Simulation summary

At the SevenNet-0 (machine-learned potential) level, Mg3GeO [Pm-3m, #221] shows a volume per atom of 15.1 Å³/atom.